DFT results

orthorhombic IrY3 (Cmcm), at 8 GPa | LDA | average DOS within approximately ±0.2 eV of the Fermi level: 1.066 states/eV per atom
SiO2 (Ama2) | HSE06+BSE | Eb (lowest direct exciton): 1.481 eV | reflectivity R(λ = 589 nm): 4.206 % | n at 589 nm: 1.516; vs expt.: SiO2 (quartz): refractive index 1.544 (at 589 nm, uniaxial crystal); SiO2 (α-quartz, P3121): exciton binding energy 0.6 eV (single crystal, approximate, absorption edge minus first exciton peak)